{"compound": "ordered TiIn₀.₅Ga₀.₅", "space_group": "P4/mmm, No. 123", "system": "V_Ti⁰, 32-atom cell", "method": "r²SCAN", "mean outward relaxation of the nearest neighbours around the defect [Å]": -0.036, "displacement d_max of the most displaced host atom [Å]": 0.051}